Calculations on TaMoNiAl (space group F-43m) (-0.75% uniaxial strain along [001]) with r²SCAN yield a mass density of 10.28 g cm⁻³, a mean nearest-neighbor separation of 2.670 Å, a minimum first-shell coordination distance d_min of Mo of 2.670 Å, a longest Mo bond length in the first coordination shell of 2.670 Å and an average lateral strain of 0.238 %.